Calculated properties

Q: What does r²SCAN give for a neutral sulfur vacancy (6-fold site) in cubic Mg6CrS8 (space group Fm-3m) (supercell of 30 atoms)?
A: The mean outward shift of the defect site's first shell of neighbours is 0.168 Å and the largest shift of a host atom is 0.177 Å.

Task: estimate the r²SCAN result for a neutral La vacancy (10-fold site) in La2Cu2P3 (space group P-1) (28-atom cell).
Answer: mean outward shift of the defect site's first shell of neighbours 0.019 Å and largest shift of a host atom 0.214 Å

Task: estimate the r²SCAN result for neutral cobalt on the vanadium site in cubic V6RhCo (space group Pm-3) (supercell of 32 atoms).
Answer: mean outward shift of the defect site's first shell of neighbours -0.015 Å and largest shift of a host atom 0.035 Å

Q: What does r²SCAN give for a neutral cobalt vacancy in hexagonal LuCo3B2 (space group P6/mmm) (supercell of 36 atoms)?
A: The mean outward shift of the defect site's first shell of neighbours is -0.012 Å and the largest shift of a host atom is 0.055 Å.

Task: estimate the r²SCAN result for a neutral P vacancy in MgBe2P2 (space group P-3m1) (45-atom cell).
Answer: mean outward shift of the defect site's first shell of neighbours 0.003 Å and largest shift of a host atom 0.137 Å

Task: estimate the r²SCAN result for a neutral titanium vacancy (6-fold site) in monoclinic BaTi2AlO6 (space group Cm) (supercell of 30 atoms) (remark: doubtful: the cell, or its vacuum, may be too small for this result).
Answer: mean outward shift of the defect site's first shell of neighbours 0.279 Å

Q: What does r²SCAN give for a neutral tantalum vacancy (5-fold site) in tetragonal Ta2VC2Si (space group I4mm) (supercell of 30 atoms)?
A: The mean outward shift of the defect site's first shell of neighbours is -0.015 Å and the largest shift of a host atom is 0.071 Å.

Task: estimate the r²SCAN result for a neutral Se vacancy (site 3 of 3) in Zn8S5Se3 (space group R3m) (48-atom cell).
Answer: mean outward shift of the defect site's first shell of neighbours -0.322 Å and largest shift of a host atom 0.526 Å

Q: What does r²SCAN give for a neutral Ag-on-Te antisite (next to 4 Ag and 2 Sb) in Ag3SbTe4 (space group C2/m) (24-atom cell)?
A: The mean outward shift of the defect site's first shell of neighbours is -0.086 Å and the largest shift of a host atom is 0.240 Å.

Task: estimate the r²SCAN result for a neutral arsenic vacancy (site 1 of 2) in monoclinic In3PAs2 (space group P21) (supercell of 24 atoms).
Answer: mean outward shift of the defect site's first shell of neighbours -0.175 Å and largest shift of a host atom 0.590 Å

Task: estimate the r²SCAN result for a neutral silver vacancy (site 5 of 7) in orthorhombic Ag13In3 (space group Amm2) (supercell of 32 atoms).
Answer: mean outward shift of the defect site's first shell of neighbours -0.044 Å and largest shift of a host atom 0.156 Å

Q: What does HSE give for a neutral oxygen vacancy (site 7 of 7) in monoclinic MgZn6O7 (space group Cm) (supercell of 28 atoms)?
A: The mean outward shift of the defect site's first shell of neighbours is -0.085 Å and the largest shift of a host atom is 0.211 Å.

Task: estimate the r²SCAN result for a neutral Rb-on-Ag antisite in Rb5AgSb2 (space group R-3m) (32-atom cell).
Answer: mean outward shift of the defect site's first shell of neighbours 0.276 Å and largest shift of a host atom 0.838 Å

Q: What does r²SCAN give for neutral mercury on the sulfur site (site 1 of 4) in rhombohedral Cd6HgS4Se3 (space group R3m) (supercell of 42 atoms)?
A: The mean outward shift of the defect site's first shell of neighbours is 0.247 Å and the largest shift of a host atom is 0.457 Å.

Task: estimate the r²SCAN result for neutral germanium on the silicon site (site 3 of 5) in tetragonal VW2GeSi5 (space group I4mm) (supercell of 36 atoms).
Answer: mean outward shift of the defect site's first shell of neighbours 0.024 Å and largest shift of a host atom 0.028 Å

Q: What does r²SCAN give for a neutral Y-on-Pt antisite in Y2Pt2Bi (space group P4/mbm) (30-atom cell)?
A: The mean outward shift of the defect site's first shell of neighbours is 0.205 Å and the largest shift of a host atom is 0.526 Å.

Q: What does r2SCAN+D3(BJ) give for a neutral Te-on-Ti antisite in TiTe2 (space group R-3m) (36-atom cell)?
A: The mean outward shift of the defect site's first shell of neighbours is 0.164 Å and the largest shift of a host atom is 0.188 Å.

Q: What does r²SCAN give for a neutral gallium vacancy (4-fold site) in orthorhombic Sr2Pt4Ga3Bi (space group C222) (supercell of 30 atoms)?
A: The mean outward shift of the defect site's first shell of neighbours is 0.269 Å and the largest shift of a host atom is 0.281 Å.

Q: What does r²SCAN give for neutral phosphorus on the arsenic site (site 4 of 6) in rhombohedral Ga7PAs6 (space group R3m) (supercell of 42 atoms)?
A: The mean outward shift of the defect site's first shell of neighbours is -0.063 Å and the largest shift of a host atom is 0.067 Å.

Task: estimate the r²SCAN result for a neutral Se-on-Sn antisite in LaSnSe (space group I4/mmm) (30-atom cell).
Answer: mean outward shift of the defect site's first shell of neighbours 0.028 Å and largest shift of a host atom 0.057 Å

Q: What does r²SCAN give for neutral rhodium on the magnesium site in tetragonal MgRh2PdB (space group P4/mmm) (supercell of 30 atoms)?
A: The mean outward shift of the defect site's first shell of neighbours is -0.073 Å and the largest shift of a host atom is 0.259 Å.

Task: estimate the r²SCAN result for a neutral iridium vacancy in rhombohedral Ru4Ir (space group R-3m) (supercell of 35 atoms).
Answer: mean outward shift of the defect site's first shell of neighbours -0.019 Å and largest shift of a host atom 0.037 Å

Q: What does r²SCAN give for a neutral gallium vacancy in triclinic MgAu8Ga2 (space group P-1) (supercell of 33 atoms)?
A: The mean outward shift of the defect site's first shell of neighbours is -0.041 Å and the largest shift of a host atom is 0.176 Å.

Task: estimate the r²SCAN result for a neutral iron vacancy in tetragonal FePt4Ni3 (space group I4/mmm) (supercell of 32 atoms).
Answer: mean outward shift of the defect site's first shell of neighbours -0.023 Å and largest shift of a host atom 0.032 Å